Sr2ZnOsO6 (Fm-3m, no. 225) | MACE-MPA-0 (machine-learned potential) | formation energy: -2.0 eV per atom
Cr4MoCAs4 (P3m1, no. 156) | PET-OMat-S (machine-learned potential) | formation energy: 0.0 eV per atom
In2AlSb3 (C2221, no. 20) | PET-OMat-S (machine-learned potential) | formation energy: -0.1 eV per atom
HfW2O6 (C2) | PBE | formation energy: -2.2 eV per atom
Mg2Zn3S4Se (R3m, no. 160) | optB86b-vdW | formation energy: -1.1 eV per atom
Ca2InTaO6 (P4/mmm, no. 123) | r²SCAN+rVV10 | formation energy: -2.8 eV per atom
ZrSiC2 (P3m1, no. 156) | SevenNet-0 (machine-learned potential) | formation energy: -0.1 eV per atom
In4Al2N5Sb (Cm, no. 8) | PET-MAD-S 1.6 (machine-learned potential) | formation energy: -0.3 eV per atom
NiCu (P-6m2, no. 187) | PBE | formation energy: 0.0 eV per atom
NaH2As3O9 (P-1) | PBE (remark: doubtful: it includes the strain energy of another functional's geometry) | formation energy: -1.2 eV per atom
Pb2ZrHfO6 (Amm2) | PBE | formation energy: -2.5 eV per atom
CaZn2Sb2 (P-3m1, no. 164) | PBE | formation energy: -0.5 eV per atom
CsRbMgSe2 (P-4m2, no. 115) | r²SCAN | formation energy: -1.0 eV per atom
GaAl3N4 (Pmc21, no. 26), Pmc21 configuration, 42% heteroatomic pairs | PBE | formation energy: -1.2 eV per atom
zincblende lead telluride | PET-MAD-S 1.6 (machine-learned potential) | formation energy: -0.3 eV per atom [expt.: PbTe (Fm-3m): formation enthalpy = -70.71 kJ/mol]
Ni4GaAl3 (P4/mmm, no. 123) | PET-OMat-S (machine-learned potential) | formation energy: -0.6 eV per atom
Dy3V2B2C3 (I4/mmm, no. 139) | PBE | formation energy: -0.3 eV per atom
BaPtGe (P213, no. 198) | r²SCAN (remark: doubtful: it includes the strain energy of another functional's geometry) | formation energy: -1.0 eV per atom
Zn4Ga2O7 (P63/mmc) | vdW-DF (remark: doubtful: it includes the strain energy of another functional's geometry) | formation energy: -1.7 eV per atom
In2Ga2As3Sb (P3m1, no. 156) | PBE (remark: doubtful: it includes the strain energy of another functional's geometry) | formation energy: -0.2 eV per atom
SnZrNb2S8 (P3m1, no. 156) | r²SCAN+D3(BJ)+SOC (remark: doubtful: it includes the strain energy of another functional's geometry) | formation energy: -1.2 eV per atom
CdCoO2 (P4/mmm, no. 123) | SCAN (remark: not the ground state; doubtful: it includes the strain energy of another functional's geometry) | formation energy: -1.0 eV per atom
AgGaSeTe (P4/mmm, no. 123) | r²SCAN | formation energy: -0.2 eV per atom
MgSnO2 (P42mc, no. 105) | SevenNet-l3i5 (machine-learned potential) | formation energy: -1.8 eV per atom